DFT results

formula & system & functional & remark & result \\
\hline
amorphous In-Ga-O with In:Ga = 3:1 & In atom (bonded to 6 O; 3.52 Å from the defect) at interstitial H (charge -1; as H on metal; nearest metals In at 1.8 Å, In at 1.9 Å, In at 3.0 Å, In at 3.1 Å and In at 3.1 Å) & r2SCAN & not checked against measurements; a learned potential made the glass; usually not the lowest form at this charge; without the cell's charged background, about 0.2 eV higher per unit of positive charge; with the core hole its sign may differ & initial-state In 1s core-level binding energy shift relative to the In average in the defect-free film -0.69 eV; In 1s BE shift (initial state only, same atom, defective minus pristine) 0.00 eV \\
interstitial O near the interface of SiO2 on Si(001) (model 2) & 8.2 Å into the Si from interface 2, bonded to 2 Si at charge 0, Fermi level at the VBM of Si, against O2 molecules & HSE06 & one site in one model; not checked against measurements & formation energy of the defect with charge q = 0 -2.72 eV \\